First-principles data

Task: estimate the WC result for Ti6AgAu [Pm-3, cubic].
Answer: atomic volume 16 Å³ per atom